Task: estimate the PBE+SOC result for an atomically thin sheet of ordered W$_{0.5}$Mo$_{0.5}$Se$_2$ (ε$_{biax}$ = +3% in plane).
Answer: electron affinity 4.2 eV

Q: What does DFT (PBE) give for a sheet of GeBiSbTe4 (+2% biaxial strain in its plane) (remark: doubtful)?
A: The electron affinity is 4.6 eV.

Q: What does DFT (PBE) give for an atomically thin sheet of Tl$_2$Ga$_2$S$_3$Te (remark: doubtful)?
A: The electron affinity is 5.1 eV.

Task: estimate the DFT (PBEsol) result for an atomically thin sheet of boron antimonide.
Answer: electron affinity 4.3 eV

Task: estimate the HSE06@PBE result for an atomically thin sheet of stannous sulfate.
Answer: electron affinity 3.3 eV

Q: What does DFT (PBE) give for an atomically thin sheet of H$_2$ZnO$_2$?
A: The electron affinity is 1.5 eV.

Task: estimate the HSE06@PBE result for an atomically thin sheet of gallium(II) sulfide (+0.5% in-plane uniaxial strain perpendicular to the shortest lattice vector).
Answer: electron affinity 3.6 eV

Q: What does DFT (PBE) give for an atomically thin sheet of ordered CoCl$_{1.5}$Br$_{1.5}$ (remark: doubtful)?
A: The electron affinity is 5.6 eV.

Q: What does r2SCAN meta-GGA give for a sheet of In2SeS (+1.5% biaxial strain in its plane) (remark: doubtful)?
A: The electron affinity is 4.6 eV.

Task: estimate the DFT (PBE) result for an atomically thin sheet of CrAsS$_4$ (ε$_{biax}$ = +0.75% in plane) (remark: not the ground state).
Answer: electron affinity 5.3 eV

Task: estimate the HSE06 hybrid DFT result for an atomically thin sheet of Sc$_2$In$_2$SeTe$_5$ (remark: doubtful: the step to a band edge, which was taken from another method's bands, may not hold here).
Answer: electron affinity 5.1 eV

Task: estimate the HSE06 hybrid DFT result for a sheet of Zn3GeSSe2Te.
Answer: electron affinity 3.4 eV

Task: estimate the HSE06@PBE result for a sheet of MoW3Se6Te2 (remark: doubtful).
Answer: electron affinity 3.1 eV

Task: estimate the DFT-LDA result for an atomically thin sheet of aluminum phosphide.
Answer: electron affinity 3.3 eV

Task: estimate the LAK result for a sheet of MoW3Se8 (+3% biaxial strain in its plane).
Answer: electron affinity 4.1 eV

Task: estimate the HSE06 hybrid DFT result for an atomically thin sheet of platinum ditelluride.
Answer: electron affinity 3.9 eV

Task: estimate the DFT (PBE) result for an atomically thin sheet of WSeTe.
Answer: electron affinity 3.4 eV

Task: estimate the DFT-LDA result for an atomically thin sheet of Bi$_3$InSe$_3$Te$_3$.
Answer: electron affinity 5.2 eV

Q: What does r2SCAN meta-GGA give for an atomically thin sheet of BiSbI$_6$?
A: The electron affinity is 3.8 eV.

Q: What does PBE0@PBE give for an atomically thin sheet of CdTeMoO$_6$ (-1.5% in-plane uniaxial strain perpendicular to the shortest lattice vector)?
A: The electron affinity is 3.9 eV.

Q: What does HSE06@PBE give for an atomically thin sheet of GST124 (remark: doubtful)?
A: The electron affinity is 4.4 eV.

Task: estimate the rev-vdW-DF2 result for an atomically thin sheet of germanium phosphide.
Answer: electron affinity 4.1 eV

Task: estimate the DFT (PBE) result for an atomically thin sheet of In$_3$SbSe$_6$ (using the Bi$_3$SbSe$_6$ cell parameters).
Answer: electron affinity 5.2 eV

Task: estimate the PBE0@PBE result for an atomically thin sheet of molybdenum ditelluride.
Answer: electron affinity 3.0 eV

Task: estimate the DFT (PBE) result for an atomically thin sheet of VOBrI (using the NbOBrI cell parameters) (remark: doubtful).
Answer: electron affinity 4.6 eV

Task: estimate the DFT-LDA result for a sheet of AgCrP2Se6 (+1.2% uniaxial strain in its plane, at right angles to a shortest lattice vector).
Answer: electron affinity 4.6 eV

Task: estimate the r2SCAN meta-GGA result for an atomically thin sheet of HfZrSn$_2$S$_8$.
Answer: electron affinity 6.2 eV

Task: estimate the DFT (PBE) result for an atomically thin sheet of platinum diselenide (ε$_{biax}$ = +2% in plane).
Answer: electron affinity 4.5 eV

Task: estimate the DFT (PBEsol) result for an atomically thin sheet of In$_6$Se$_5$S (uniaxially strained by +2% along a shortest lattice vector, transverse dimensions unchanged) (remark: doubtful).
Answer: electron affinity 4.5 eV

Task: estimate the DFT (PBEsol) result for a sheet of Hg3AsSe4I (+2% biaxial strain in its plane) (remark: doubtful).
Answer: electron affinity 4.0 eV

Task: estimate the DFT-LDA result for an atomically thin sheet of MoSSe (ε$_{biax}$ = +6% in plane) (remark: doubtful).
Answer: electron affinity 5.0 eV

Q: What does HSE06 hybrid DFT give for an atomically thin sheet of Sn$_2$N$_2$ClBr (remark: doubtful)?
A: The electron affinity is 6.0 eV.